{"compound": "oxygen interstitial near the interface between orthorhombic Hf0.5Zr0.5O2(100) and amorphous SiO2", "system": "0.8 Å into amorphous SiO2 from interface 2, bonded to 1 O + 1 Si at charge +2 and to 1 Hf + 2 Si at charge -2", "method": "HSE06", "remark": "one site in one model; a metastable level; not converged with the cell's size; this method missed its lab check; includes rebonding", "vertical -1 → -2 transition level above the valence band maximum of orthorhombic Hf0.5Zr0.5O2 [eV]": 4.87, "reorganization energy in the final charge state, q = -1 → -2 [eV]": 2.63, "ΔQ (-1/-2) [amu^½ Å]": 11.4}